Simulation summary

formula & space group & case & theory & remark & result \\
\hline
Mg$_{2}$TiRh$_{4}$In & P4/mmm & neutral vacant rhodium site, 32-atom cell, from the pure elements & vdW-DF3-opt1 & doubtful: it includes the strain energy of another functional's geometry & formation enthalpy 1.87 eV \\
(110)-oriented TaPd surface & P4/mmm & 5.9 Å film & LDA (VWN) & - & electronic DOS in a window of about ±0.2 eV centered on the Fermi energy 0.772 states/eV per atom \\
BiSb$_{5}$Se$_{2}$Te$_{7}$ & P3m1 & neutral tellurium on the antimony site (site 4 of 5), 45-atom cell & BEEF-vdW & - & calculated largest energy gap near the Fermi level 0.243 eV; calculated energy of the lowest unoccupied state relative to the highest occupied state 0.000 eV \\
AlGaBi2V4O16 & P1 & - & r2SCAN meta-GGA & - & average distance between Al and its 5 nearest neighbours 1.872 Å \\